First-principles data

When Ba3Cu3Ge20 (space group Pm-3n) is calculated with DFT (r2SCAN), the density is 5.72 g/cm³, the decomposition energy (negative if stable) is 64 meV atom⁻¹, the cohesive energy Ec is 3.85 eV per atom and the electronic DOS g(EF) is 0.36 per eV per atom.
When LuZrFe8B2 (space group P6/mmm, No. 191) is calculated with DFT (r2SCAN), the atomic volume is 12.5 Å^3/atom.
Experiment gives GeS2 (orthorhombic, Fdd2) a density of 2.94 g/cm³ (287 K). Experiment gives GeS2 (phase not stated) a cohesive energy of 3.63 eV per atom (heats of formation). We ran r2SCAN+rVV10 on GeS2 (space group P4_2/nmc, No. 137) (non-spin-polarized) and found that its density is 3.42 g/cm³ and its cohesive energy Ec is 3.78 eV per atom.
We ran DFT (r2SCAN) on Ta3W(111) surface (space group P4/nmm, No. 129) and found that its specific surface energy is 2.95 J/m².